reaction Ir(acac)(CO)* → Ir(acac)* + CO* on Ir(111), acac: acetylacetonate
functional: rev-vdW-DF2
remark: this method puts whole depositions too far uphill
ΔE_r (each adsorbed species calculated separately): -0.04 eV

clean TiSi2(001) with the C54 structure, reaction [C5H7O2]* + Hf(NMe2)4 → NMe2* + [C5H7O2]Hf(NMe2)3* (Hf(NMe2)4 = tetrakis(dimethylamido)hafnium) at a full inhibitor layer of acetylacetone (enol) (bound by Hacac → C5H7O2* + H*; 2.6 per nm²), surface cell area 1.57 nm²
functional: rev-vdW-DF2//r2SCAN+rVV10
remark: not checked against measurements; other bonds change too; the slab has a lower form
reaction energy before product desorption, relative to the separated reactants: 0.64 eV

a-SiO2 (4.1 OH/nm²), reaction O-[C3H9Si]* + HfCp(NMe2)3 → O-Hf(C5H5)(NMe2)2* + [C3H9Si]NMe2 (HfCp(NMe2)3 = (cyclopentadienyl)tris(dimethylamido)hafnium) at a full inhibitor layer of (dimethylamino)trimethylsilane (bound by SiMe3(NMe2) + H* → SiC3H9* + C2H7N; 2.8 per nm²), surface cell area 1.45 nm²
functional: ωB97M-V//r2SCAN+rVV10
remark: not checked against measurements; one patch of a glass that a learned potential made; the slab has a lower form
reaction energy before product desorption, relative to the separated reactants: -0.46 eV
E(separated products) − E(separated reactants): -0.30 eV

NH2/NH-terminated amorphous Si3N4 (4.3 NH2/nm², 4.3 NH/nm²), reaction N-H* + Hf(MeCp)2Me2 → N-Hf(MeCp)2Me* + CH4 (Hf(MeCp)2Me2 = dimethylbis(methylcyclopentadienyl)hafnium) at a full inhibitor layer of acetic acid (bound by AcOH + NH2* → C2H3O2* + NH3; 4.3 per nm²), surface cell area 1.16 nm²
functional: r2SCAN+rVV10
remark: not checked against measurements; a spectator ligand has slipped on or left its metal; its edge-sharing tetrahedra may be unusually reactive; one patch of a glass that a learned potential made; the slab has a lower form
reaction energy before product desorption, relative to the separated reactants: 0.28 eV
E(separated products) − E(separated reactants): 0.08 eV

unpassivated, adsorbate-free Si(001) surface, 2×1, reaction GeH2(g) → GeH2* (addition to dangling bonds; the Ge atom bridges the two sites) at the two atoms of one dimer (bare Si and bare Si), 2.36 nm² supercell
functional: HSE06-D3(BJ)//r2SCAN+rVV10
remark: not checked against measurements
reaction energy relative to the separated reactants: -3.03 eV

reaction Ru(cyclo[CCHCHCHCHCH])* → Ru* + cyclo[CCHCHCHCHCH]* on Ru/Si-terminated CsCl-type RuSi(110)
functional: r2SCAN+rVV10//rev-vdW-DF2
remark: this method puts whole depositions too far uphill
ΔE_r (each adsorbed species calculated separately): 0.53 eV

splitting of chemisorbed CH2NH into adsorbed CHNH and a hydrogen adatom on Si-terminated WSi2(112) with the tetragonal structure
functional: rev-vdW-DF2
remark: not checked against measurements
ΔE_r (each adsorbed species calculated separately): 0.22 eV

bare Mo(110), reaction MoOF4 → MoF4* + O* at a full inhibitor layer of acetylacetone (enol) (bound by Hacac → C5H7O2* + ½ H2; 3.3 per nm²), 1.54 nm² cell
functional: optB88-vdW//r2SCAN+rVV10
remark: not checked against measurements
reaction energy before product desorption, relative to the separated reactants: 0.16 eV

O-covered TiN(111) (1 ML O in the sites the next N layer would occupy), 1/3 of the O carrying H, reaction O-H* + MoCp2H2 → O-MoH2(C5H5)* + CpH (MoCp2H2 = bis(cyclopentadienyl)dihydridomolybdenum), surface cell area 0.93 nm²
functional: r2SCAN+rVV10
remark: not checked against measurements; the gaseous product is hardly bound there
reaction energy before product desorption, relative to the separated reactants: 0.77 eV

pristine Cu(111), reaction [C6H5S]* + Hf(NMe2)4 → NMe2* + [C6H5S]Hf(NMe2)3 (Hf(NMe2)4 = tetrakis(dimethylamido)hafnium) at a full inhibitor layer of benzenethiol (bound by PhSH → C6H5S* + ½ H2; 5.4 per nm²), less one molecule per cell,, surface cell area 1.48 nm²
functional: r2SCAN+rVV10
remark: not checked against measurements
reaction energy before product desorption, relative to the separated reactants: 1.22 eV
E(separated products) − E(separated reactants): 1.78 eV

Ru(10-15): cyclo[C(CHC)CHCHCHCHCH]* → cyclo[C(CC)CHCHCHCHCH]* + H*
functional: rev-vdW-DF2
remark: not checked against measurements
ΔE_r (each adsorbed species calculated separately): 0.07 eV

dissociation of adsorbed CCCCC into adsorbed CCC and C2 on the Si-terminated TaSi2(10-12) surface
functional: RPBE//rev-vdW-DF2
remark: not checked against measurements; the surface itself rearranges
ΔE_r (each adsorbed species calculated separately): -0.30 eV